Task: estimate the GFN1-xTB (tight binding) result for ordered AlP0.75As0.25 in Amm2 (+1.2% uniaxial strain along [010]).
Answer: energy relative to the unstrained cell 0.893 meV/atom and uniaxial stress, positive in tension 1.094 GPa

Task: estimate the SevenNet-l3i5 (machine-learned potential) result for ordered Ta0.5Nb0.5P in Pc (-1.5% biaxial strain in the (001) plane).
Answer: energy relative to the unstrained cell 8.407 meV/atom and mean in-plane stress, positive in tension -5.598 GPa

Task: estimate the PET-MAD-S 1.6 (machine-learned potential) result for Ba2HfTaO6 in P4/mmm (-3.6% uniaxial strain along [001]).
Answer: energy relative to the unstrained cell 20.78 meV/atom and uniaxial stress, positive in tension -13.63 GPa

Task: estimate the PBEsol result for ordered W0.25Mo0.75Ru3 in Pmm2 (-2% uniaxial strain along [001]) (remark: doubtful).
Answer: energy relative to the unstrained cell 7.798 meV/atom

Q: What does PBE give for YSc2InN4 in R3m (+0.75% biaxial strain in the (0001) plane)?
A: The energy relative to the unstrained cell is 1.842 meV/atom and the mean in-plane stress, positive in tension is 3.022 GPa.

Q: What does SevenNet-0 (machine-learned potential) give for Pt7PdGeSi7 in Pm (-0.75% uniaxial strain along [001])?
A: The energy relative to the unstrained cell is 0.223 meV/atom and the uniaxial stress, positive in tension is -0.566 GPa.

Task: estimate the Tersoff (force field) result for ordered Si0.5Ge0.5 in P3m1 (+1.2% biaxial strain in the (0001) plane).
Answer: energy relative to the unstrained cell 3.752 meV/atom and mean in-plane stress, positive in tension 2.316 GPa

Task: estimate the PBE result for MgCd2O3 in P-3m1 (-1% biaxial strain in the (0001) plane).
Answer: energy relative to the unstrained cell 1.925 meV/atom and mean in-plane stress, positive in tension -2.338 GPa

Task: estimate the SevenNet-l3i5 (machine-learned potential) result for a freestanding sheet of ordered GeS0.5Se0.5 (+1% biaxial strain in its plane).
Answer: energy relative to the unstrained cell 0.971 meV/atom and mean in-plane stress, positive in tension 0.364 N/m

Task: estimate the PBE result for MgGeN2 in P3m1 (+1.6% uniaxial strain along [0001]).
Answer: energy relative to the unstrained cell 2.130 meV/atom and uniaxial stress, positive in tension 3.807 GPa

Task: estimate the PBE result for ordered Na0.5Li0.5I3O8 in P-4 (+0.8% biaxial strain in the (100) plane) (remark: doubtful: the cell may not be fully relaxed).
Answer: energy relative to the unstrained cell 0.203 meV/atom and mean in-plane stress, positive in tension 0.272 GPa

Q: What does PBE give for TaNbV in Imma (-0.75% biaxial strain in the (001) plane)?
A: The energy relative to the unstrained cell is 1.673 meV/atom and the mean in-plane stress, positive in tension is -2.004 GPa.

Task: estimate the PBEsol result for Ba2SnTiO6 in Amm2 (+1.5% uniaxial strain along [001]).
Answer: energy relative to the unstrained cell 1.761 meV/atom and uniaxial stress, positive in tension 2.781 GPa

Q: What does PET-OMat-S (machine-learned potential) give for ScBi2FeO6 in R3 (-2.4% biaxial strain in the (0001) plane)?
A: The energy relative to the unstrained cell is 13.86 meV/atom and the mean in-plane stress, positive in tension is -7.075 GPa.

Q: What does PET-OMAD-S (machine-learned potential) give for TiNbMoSi6 in P2 (-1.2% biaxial strain in the (001) plane)?
A: The energy relative to the unstrained cell is 5.035 meV/atom and the mean in-plane stress, positive in tension is -4.981 GPa.

Q: What does MACE-MPA-0 (machine-learned potential) give for LaY2ScO6 in R3 (+2% uniaxial strain along [11-20])?
A: The energy relative to the unstrained cell is 3.159 meV/atom and the uniaxial stress, positive in tension is 3.523 GPa.

Q: What does PBE give for ordered Mg0.25Cd0.25Zn0.5O in Amm2 (-1% uniaxial strain along [100])?
A: The energy relative to the unstrained cell is 0.479 meV/atom and the uniaxial stress, positive in tension is -1.060 GPa.

Task: estimate the GFN1-xTB (tight binding) result for beta-Sn (-3% biaxial strain in the (001) plane).
Answer: energy relative to the unstrained cell 36.51 meV/atom and mean in-plane stress, positive in tension -9.458 GPa

Task: estimate the PBEsol result for cubic CsSnBr3 (+1.6% biaxial strain in the (001) plane) (remark: doubtful).
Answer: energy relative to the unstrained cell 3.230 meV/atom

Q: What does EAM (force field) give for WPt in Pmma (-1% biaxial strain in the (100) plane)?
A: The energy relative to the unstrained cell is 3.018 meV/atom and the mean in-plane stress, positive in tension is -2.920 GPa.

Task: estimate the GFN1-xTB (tight binding) result for W4S7Se in P3m1 (+2.4% biaxial strain in the (0001) plane).
Answer: energy relative to the unstrained cell 13.87 meV/atom and mean in-plane stress, positive in tension 5.160 GPa

Q: What does PET-MAD-S 1.6 (machine-learned potential) give for ordered Ta0.5Nb0.5C in P-6 (-1.6% biaxial strain in the (0001) plane)?
A: The energy relative to the unstrained cell is 11.38 meV/atom and the mean in-plane stress, positive in tension is -9.507 GPa.

Task: estimate the EAM (force field) result for TaW5Mo2 in Pm (+1% biaxial strain in the (010) plane).
Answer: energy relative to the unstrained cell 4.794 meV/atom and mean in-plane stress, positive in tension 4.694 GPa

Task: estimate the PET-OMAD-S+D3(BJ) (machine-learned potential) result for willemite-II Si3N4 in I-43d (-3% biaxial strain in the (110) plane).
Answer: energy relative to the unstrained cell 30.71 meV/atom and mean in-plane stress, positive in tension -17.99 GPa

Q: What does Stillinger-Weber (force field) give for ordered CdS0.6Se0.4 in R3m (+1.5% uniaxial strain along [0001])?
A: The energy relative to the unstrained cell is 1.834 meV/atom and the uniaxial stress, positive in tension is 1.507 GPa.

Task: estimate the PBE result for ordered Cs0.5Na0.5F in R-3m (+1.5% biaxial strain in the (0001) plane).
Answer: energy relative to the unstrained cell 1.016 meV/atom and mean in-plane stress, positive in tension 0.736 GPa

Task: estimate the SevenNet-l3i5 (machine-learned potential) result for ordered In0.5Ga0.5P0.5Sb0.5 in R3m (+1.5% uniaxial strain along [0001]).
Answer: energy relative to the unstrained cell 1.187 meV/atom and uniaxial stress, positive in tension 0.907 GPa

Q: What does MACE-MPA-0 (machine-learned potential) give for GaP in R-3m (+1.5% biaxial strain in the (0001) plane)?
A: The energy relative to the unstrained cell is 5.019 meV/atom and the mean in-plane stress, positive in tension is 2.455 GPa.

Q: What does PBEsol give for Au5Ga in R32 (+2% biaxial strain in the (11-20) plane) (remark: doubtful)?
A: The energy relative to the unstrained cell is 3.664 meV/atom.

Task: estimate the AM05 result for rock-salt LaP in Fm-3m (+3.6% shear strain between [110] and [001]).
Answer: energy relative to the unstrained cell 3.671 meV/atom and shear stress 1.201 GPa

Task: estimate the PBEsol result for GaBP2 in P-4m2 (-3% biaxial strain in the (001) plane).
Answer: energy relative to the unstrained cell 20.41 meV/atom and mean in-plane stress, positive in tension -7.378 GPa

Q: What does PBEsol give for LaYAl2O6 in I-42m (-4.5% uniaxial strain along [001])?
A: The energy relative to the unstrained cell is 22.73 meV/atom and the uniaxial stress, positive in tension is -15.98 GPa.